DFT results

- baddeleyite-type hafnia, In(Hf)-Y(Hf) complex: HSE06 (remark: the host may rearrange around In_Hf–Y_Hf(0)) metastable transition level above valence band (0/-1) 1.52 eV, metastable transition level below conduction band (0/-1) 4.16 eV